* clean aluminum (111) surface, ordered monolayer of the thiol C11H24S (R-SH → RS* + ½ H2, R = undecyl), 4.15 molecules/nm², 2 per cell: r²SCAN+rVV10 on rev-vdW-DF2 geometries (remark: not checked against measurements; a thicker slab binds a little more weakly) monolayer formation energy per molecule from the uncoated substrate and the vapor (negative values favorable) -2.00 eV
* pristine Ru(0001), band of the symmetric Ru-N stretch of N bonded to C and three Ru (mixed with the motion of the slab's own bonds; one mode per cell) at the reacting site after the step NMe2* → NMe* + CH3* (earlier: NMe2 is adsorbed alone), 1.0 nm² surface cell: r²SCAN+rVV10 (remark: the product may have lower forms) ⟨d⟩ of the stretching bonds 2.011 angstrom, bond-parallel Cartesian force constant k∥ between the two bonded atoms 9.7 eV/Å², relative weight of the specified vibration in the band 53 %
* cubic gallium(III) arsenide, Ga–Ga defect pair (Ga_{As}–Ga_{As}), charge 0, spin 1, about Cs symmetry, nucleus: Ga with 3 As at 2.44 to 2.45 Å and 1 Ga at 2.57 Å, 2.57 Å from the atom with the most spin, mean of 2 alike: HSE06 (remark: the ground state is unsure; the isotropic part lacks core polarization) smallest-magnitude principal value of the ⁶⁹Ga hyperfine tensor 128 MHz, middle principal value of A(⁶⁹Ga) by magnitude 129 MHz, largest-magnitude principal value of the ⁶⁹Ga hyperfine tensor 233 MHz
* post-reaction complex for the gas-phase ligand metathesis Rh(C2H5)Cl2 + Zn(C2H5)2 → Rh(C2H5)2Cl + Zn(C2H5)Cl, total electron spin 0: ωB97X-D3(BJ) sum of Hirshfeld atomic charges Σq over the fragment from reactant 1 -0.28 e
* clean cobalt (0001) surface, ordered monolayer of the alcohol C12H26O (R-OH → RO* + ½ H2, R = dodecyl), 4.76 molecules/nm², 1 per cell: rev-vdW-DF2 (remark: this kind of calculation missed its lab check) height of the monolayer's topmost atom above that of the uncoated surface, excluding hydrogen atoms 13.8 angstrom
* protonolysis reaction SiHClI2(g) + HI(g) → SiHI3(g) + HCl(g): ωB97X-D3(BJ) reacting Si-Cl bond length in reactant 1 2.03 angstrom, Mayer bond order of the first reactant's reacting silicon–chlorine bond 1.21, q(Si) (Hirshfeld, reactant 1) 0.25 e, length of the reacting H–I bond in the second reactant 1.61 angstrom, H-I Mayer BO (reacting bond, reactant 2) 0.99
* hexagonal NbN (niobium mononitride) (No. 187), solute Ti atoms, chemical potentials bounded by the elemental phases or spontaneous vacancy formation, competing compounds not considered: RPBE on r²SCAN geometries (remark: not checked against measurements; this route is in doubt) Q_int (equilibrium, Nb-rich, from the most stable site) 11.19 eV, Q_int (equilibrium, N-rich, from the most stable site) 13.10 eV
* the reaction Ni(acac)2* → Ni(CH3C(O)CHC(CH2)O)(acac)* + H* on Ni/Si-terminated NiSi(111) precovered with 5.2 Cl per nm², 1.54 nm² cell, acac: acetylacetonate: harmonic transition-state theory on rev-vdW-DF2 (remark: this method missed its lab check on clean surfaces' barriers; the layer rearranges into a higher form than its reference, and a lower one may exist; the search may have missed a lower arrangement of the layer; any barrier to entering the layer is left out; may be too fast, as any rise to the separated fragments isn't counted) log10 of the reactive sticking coefficient at 300 °C, neglecting site blocking by the layer -8.0
* gaseous GaMe2(SiCl3), name: dimethyl(trichlorosilyl)gallium: G0W0@ωB97X-D3(BJ)//ωB97X-D3(BJ) (remark: not checked against measurements) IE of occupied level 2, numbered from the top with degenerate levels merged 10.5 eV, IE of occupied level 3, numbered from the top with degenerate levels merged 11.5 eV, IE of occupied level 4, numbered from the top with degenerate levels merged 11.9 eV, IE of occupied level 5, numbered from the top with degenerate levels merged 12.5 eV, IE of occupied level 6, numbered from the top with degenerate levels merged 13.0 eV, IE of occupied level 7, numbered from the top with degenerate levels merged 14.2 eV
* Si(001)-2×1 with adsorbed H on all spectator sites, band of the Si-H stretch of SiH3 bonded to C (2 modes per cell) at the reacting site after the step Si2H6(g) → SiH3* + SiH3* (at the two atoms of one dimer (bare Si and bare C)), 2.4 nm² surface cell: r²SCAN+rVV10 (remark: the product may have lower forms) harmonic wavenumber of the lowest mode in the band 2191 cm⁻¹, max. harmonic freq. in the band 2213 cm⁻¹, harmonic vibrational frequency for an electric field normal to the surface 2212 cm⁻¹, IR frequency in the harmonic approximation, with the E-field along the surface 2191 cm⁻¹
* quartz (silicon dioxide) (No. 154), Zr–Li defect pair (Zr_{Si}–Li_{i}), charge 0, spin 1/2, about C2 symmetry, nucleus: O with 2 Si at 1.62 Å, 3.51 Å from the atom with the most spin, mean of 2 alike: HSE06 ¹⁷O principal hyperfine coupling constant (smallest in magnitude) -1.18 MHz, ¹⁷O principal hyperfine coupling constant (middle by magnitude) -1.29 MHz, oxygen-17 hyperfine interaction tensor eigenvalue farthest from zero -2.51 MHz, A_iso^core(¹⁷O) 0.18 MHz
* freestanding (100)-oriented ZrO2 thin film 6 cation layers thick, cut from the ferroelectric orthorhombic Pca2_1 phase, polar axis [001], bare (1×2) slab, 2 In on Zr sites and 1 oxygen vacancy per 51 Å², dopants in the 2nd cation layer: r²SCAN+rVV10 (remark: not checked against measurements) site-averaged indium effective coordination number 5.25, average bond length d_avg at the In site 2.132 angstrom, ⟨q_Bader⟩ of In 1.96 e, In–In NN distance 3.47 angstrom, distance from the O vacancy to the nearest In atom 1.94 angstrom, average change in bond vectors far from the dopants 0.03 angstrom
* a shorted capacitor of tetragonal (P4mm) PbZr0.5Ti0.5O3 (001) between Cr(001) electrodes, 17 cation planes thick, ending in (Zr,Ti)O2, ordered alloy, bcc Cr strained to fit the film, abrupt single-domain model, planes counted from the interface that the polarization points away from: r²SCAN+rVV10 (remark: not checked against measurements) out-of-plane polar off-centering of cations relative to anions in cation plane 1 0.35 angstrom, out-of-plane polar off-centering of cations relative to anions in cation plane 2 0.43 angstrom, out-of-plane polar off-centering of cations relative to anions in cation plane 3 0.33 angstrom, out-of-plane polar off-centering of cations relative to anions in cation plane 4 0.45 angstrom, out-of-plane polar off-centering of cations relative to anions in cation plane 5 0.34 angstrom, out-of-plane polar off-centering of cations relative to anions in cation plane 6 0.45 angstrom
* amorphous multicomponent oxide with In, Ga and Zn cations in a mole ratio of 3:1:1, O atom (bonded to 1 In and 2 Ga; 3.44 Å from the defect) at interstitial H (charge +1; as a hydroxyl; nearest metals In at 2.5 Å, Ga at 2.6 Å, Zn at 2.6 Å, In at 2.6 Å and In at 2.7 Å): r²SCAN (remark: such values missed their lab check; a learned potential made the glass) ¹⁷O quadrupole coupling C_Q (eQV_zz/h) 5.31 MHz, η (EFG) 0.33
* Si36O75H6 model of amorphous SiO2 with a 1:6 OH-to-Si ratio, reaction Si-O + H2S → Si-SH + H-O of one molecule with one Si-O bond, scission of a representative 1.61 Å bond, with 4 O around the attacked silicon and 2 Si subtending 156° at the leaving oxygen: transition-state theory on r²SCAN+rVV10 (remark: not checked against measurements; the glass is a bond-switching model; no tunnelling or back reaction) log10 of the attempt frequency in s⁻¹ at 25 °C, including the zero-point energy factor 13.9, intrinsic rate constant at 400 °C with the molecule in place at the bond (log10 of the value in s⁻¹) -5.4, decadic logarithm of the rate in s⁻¹, normalised per bond, with the dissolved molecules in equilibrium with 1 bar of gas at 400 °C -12.3, log10 of the attempt frequency in s⁻¹ at 400 °C, including the zero-point energy factor 13.1, intrinsic rate constant at 900 °C with the molecule in place at the bond (log10 of the value in s⁻¹) 2.2, decadic logarithm of the rate in s⁻¹, normalised per bond, with the dissolved molecules in equilibrium with 1 bar of gas at 900 °C -4.8
* Y–O bond cleavage in the yttrium silicate cluster model Y(OH)2(H2O)–OSi(OH)3 by HF with H3O⁺ in aqueous solution, pathway with the new ligand coordinating to the metal first, 3 additional explicit waters, preformed etchant complex at 1 mol/L: PBE0-D3(BJ)/SMD//B3LYP-D4 (remark: this method missed its lab check; the change with temperature is unreliable; the metal has fewer neighbors than in many solids, so may react far more easily than its film; the metal may hold too few waters; ωB97M-V's barriers on metals are below measured ones; forms with a further bridge, which can be much lower, were left out) log10 of the Eyring rate constant per bond (s⁻¹) at 80 °C and 1 M preassociated etchant 6.2
* product complex of the gas-phase silylation Ir(EtCp)(CO)2 + SiH4 → Ir(SiH3)(CO)2 + EtCpH, singlet; EtCpH: 1-ethylcyclopentadiene: PW6B95-D3(BJ)//ωB97X-D3(BJ) (remark: not checked against measurements) 298 K enthalpy referenced to the isolated reactants -18.2 kJ/mol
* c-indium sesquioxide, vacancy–F defect pair (V_{In}–F_{i}), 6-fold O-coordinated In site, mean distance 2.19 Å, total magnetic moment 2 μB for q = 0 and 1 μB for q = -1: HISS + one-dimensional multiphonon theory with HSE06 coupling (remark: the same atoms are lower as another defect; one charge is never the lowest (negative U); the host also self-traps holes; from an extrapolated curve; other routes probably dominate; such values missed their lab check badly, and real capture can be far faster) direct multiphonon-emission cross section for valence-band hole capture at 300 K, q = -1 4.8e-16 cm²
* Ni on Mo's site beside a vacancy of S in free-standing monolayer 2H-MoS2: HSE06 (remark: a hybrid suits the metal reservoir poorly; not checked against measurements) formation energy when neutral (from fcc Ni, bcc Mo and α-S) 5.72 eV
* the gas-phase protolysis Mo((CH3)3CN)2(N(CH3)2)2 + CH3OH → Mo((CH3)3CN)2(N(CH3)2)(CH3O) + HN(CH3)2: r²SCAN-D4//ωB97X-D3(BJ) (remark: the same calculation in ωB97M-V missed its lab check on activation energies) enthalpy of activation at 298 K (singlet pathway, from separated reactants) -4.8 kJ/mol
* pristine am-Al2O3 surface, C atom (bonded to 3 H and Si; one of 3 alike) of intact adsorbed SiMe3(NMe2), θ = 0.90 nm⁻²: r²SCAN on r²SCAN+rVV10 geometries (remark: one small patch, and a learned potential made the glass; at best metastable, as a reacted form is lower) net Bader charge of the carbon atom in the ground state -0.71 e, Bader charge on C in the core-hole state, including the charge of the hole -1.41 e, screening electrons gained by the adsorbate with the core hole (Bader count, which overstates charge transfer) 0.06, spread of initial-state C 1s binding-energy shifts over like sites (maximum minus minimum) 0.43 eV
* baddeleyite-type hafnium dioxide, Mg–vacancy defect pair (Mg_{Hf}–V_{O}), 3-fold Hf-coordinated O site, mean distance 2.08 Å, total magnetic moment 1 μB for q = +1 and 0 μB for q = 0: HISS (remark: one charge is never the lowest (negative U)) configuration coordinate displacement ΔQ for the +1/0 transition 3.40 amu^½ Å, maximum ionic displacement between the +1 and 0 charge states 0.24 angstrom
* product complex of the gas-phase protolysis Ti(N(CH3)2)4 + CH3CH(CH3)OH → Ti(CH3CH(CH3)O)(N(CH3)2)3 + HN(CH3)2, total electron spin 0: r²SCAN-D4//ωB97X-D3(BJ) (remark: not checked against measurements) 298 K enthalpy referenced to the isolated reactants -104.6 kJ/mol
* a shorted capacitor of polar (Pca21) Hf0.5Zr0.5O2 (001) between W(110) electrodes, 8 cation planes thick, ordered alloy, bcc W strained to fit the film, abrupt single-domain model, polarization counted from cubic fluorite, polarized from bottom to top, with one added O atom between cation planes 4 and 5 from the bottom, one per 79 Å², neutral cell, planes counted from the interface that the polarization points away from: r²SCAN+rVV10 (remark: not checked against measurements) change in band position relative to the Fermi level in cation plane 1 on introducing the defect 0.00 eV, change in band position relative to the Fermi level in cation plane 2 on introducing the defect -0.01 eV, change in band position relative to the Fermi level in cation plane 3 on introducing the defect -0.05 eV, change in band position relative to the Fermi level in cation plane 4 on introducing the defect -0.09 eV, change in band position relative to the Fermi level in cation plane 5 on introducing the defect -0.09 eV, change in band position relative to the Fermi level in cation plane 6 on introducing the defect -0.02 eV
* amorphous multicomponent oxide with In, Ga and Zn cations in a mole ratio of 3:2:1, O atom (bonded to 1 In and 2 Ga; 2.78 Å from the defect) at interstitial H (charge -1; as H on metal; nearest metals Ga at 1.5 Å, In at 2.3 Å, Ga at 3.4 Å, Ga at 3.7 Å and Zn at 3.8 Å): r²SCAN (remark: not checked against measurements; a learned potential made the glass; usually not the lowest form at this charge; includes a lasting rearrangement of the glass; without the cell's charged background, about 0.2 eV higher per unit of positive charge; with the core hole its sign may differ) initial-state O 1s binding energy relative to the average for oxygen in the defect-free film 0.14 eV, change in the atom's initial-state O 1s binding energy on introducing the defect -0.12 eV
* layered hexagonal (held flat) GaN with Be on 8.33% of the cation sites and Sn on 8.33% of the cation sites, stress-free, one quasi-random Ga40Be4Sn4N48 cell: r²SCAN+rVV10 (remark: not checked against measurements) unit-cell edge length a 3.285 angstrom, unit-cell edge c 4.801 angstrom
* wurtzite gallium(III) nitride, Mn–Sc defect pair (Mn_{Ga}–Sc_{Ga}), charge +1, spin 3/2, about Cs symmetry, nucleus: Ga with 4 N at 1.93 to 1.98 Å, 3.25 Å from the atom with the most spin, mean of 2 alike: r²SCAN on HSE06 geometries (remark: the isotropic part lacks core polarization; in a test radical the isotropic part was over 25% off the all-electron value) ⁶⁹Ga isotropic hyperfine coupling 11.8 MHz, axial hyperfine coupling constant b of ⁶⁹Ga (with A∥ = a + 2b) 0.65 MHz
* amorphous multicomponent oxide with In, Ga and Zn cations in a mole ratio of 1:1:2, In atom (neighbours O at 2.07, 2.12, 2.12, 2.18 and 2.18 Å; nearest metal Zn at 2.91 Å; 4.66 Å from the defect) at an O vacancy with one H 3.4 Å away (charge 0; as H on metal; the missing O was bonded to 1 Ga and 3 Zn; the metals nearest to the vacant site are Zn at 1.8 Å, Ga at 1.8 Å, Zn at 2.9 Å, Zn at 3.4 Å and Zn at 3.4 Å): r²SCAN (remark: not checked against measurements; a learned potential made the glass; this method's Ga and In couplings were 30 to 70% too small in two measured radicals; the isotropic part lacks core polarization; this form is never the stable one in HSE06) isotropic hyperfine parameter a for In-115 49.8 MHz, ¹¹⁵In hyperfine interaction along the principal axis of weakest coupling 47.1 MHz, middle eigenvalue of the In-115 hyperfine matrix (ordered by magnitude) 47.8 MHz, ¹¹⁵In HFCC (largest-magnitude principal component) 54.6 MHz
* cubic ScAl intermetallic (No. 221), vacancy-assisted Cu migration, at an Al lattice site with a paired Al vacancy, rich limits bounded by the pure elements or by spontaneously forming vacancies, no competing compounds included: RPBE on r²SCAN geometries (remark: the same calculation in r2SCAN missed its lab check; the whole cell distorts, so it may depend on the cell's size; diffusion in real samples may be far faster) activation energy of diffusion with equilibrium vacancies, Sc-rich 2.81 eV, activation energy of diffusion with equilibrium vacancies, Al-rich 3.67 eV
* cubic SrTiO3 (Pm-3m), Pt on Sr's site: r²SCAN (remark: this charge state isn't settled) Bader charge on Pt for defect charge state q = +6 1.84 e, Bader charge on Pt for defect charge state q = +5 1.66 e, Bader charge on Pt for defect charge state q = +1 1.20 e, Bader charge on Pt for defect charge state q = 0 0.78 e
* Ga2O3 (amorphous), O atom (bonded to 3 Ga; 2.64 Å from the defect) at interstitial H (charge -1; as H on metal; nearest metals Ga at 1.6 Å, Ga at 2.0 Å, Ga at 3.1 Å, Ga at 3.6 Å and Ga at 3.6 Å): LAK on r²SCAN geometries (remark: such values missed their lab check; a learned potential made the glass; usually not the lowest form at this charge) ¹⁷O quadrupole coupling C_Q (eQV_zz/h) 5.82 MHz
* pristine Mo(110), band of the up-and-down vibration of H bonded to three Mo (mixed with the in-plane vibration of H bonded to three Mo; 3 modes per cell) at the reacting site after the step SiH2* → SiH* + H* (earlier: SiH4 dissociates at its bond to H, then the fragment gives H to the face), 1.1 nm² surface cell: PBEsol (remark: not checked against measurements; the product may have lower forms) infrared intensity per cell for polarization perpendicular to the surface 0.2 km/mol